{"compound": "substrate-free Hf₀.₅Zr₀.₅O₂ film 6 cation layers thick, cut parallel to the (001) plane of the antipolar Pbca crystal", "system": "orientation given for a 10.0 Å × 5.2 Å × 5.1 Å cell, alternating hafnium and zirconium planes, biaxial strain ε = +3%, bare surfaces", "method": "LDA on r2SCAN+rVV10 geometries", "remark": "not checked against measurements; it may have no barrier to the lower form; only metastable", "γ_surf (mean of both faces, relative to the equally strained crystal) [J m-2]": 1.78, "ΔE vs. unstrained bulk m-phase (P21/c) [meV per cation]": 675.8, "magnitude of the vacuum potential step across the slab [eV]": 0.14}